| compound | system | method | remark | core-level Pt 4f binding-energy shift (relative to the mean line inside the electrode) [eV] |
|---|---|---|---|---|
| amorphous HfO2 between Pt(111) electrodes | Pt atom (bonded to 1 O at 2.10 Å and 8 Pt at 2.70 to 2.98 Å; in the electrode's outer plane) in a stack | LAK ΔSCF on r2SCAN geometries | atoms' shifts narrowly missed their lab check; one small model of the interface; the stack has a lower, rebuilt form | 0.25 |